Simulation summary

LDA predicts that a free-standing 2D crystal of InSbTe3 (fixed BiSbTe3 cell) (remark: doubtful) has a work function Φ of 5.4 eV.
LDA gives NaKTaNbO6 [R3, No. 146] (remark: doubtful) an orientationally averaged effective hole mass (harmonic average) of 1.966 m_e.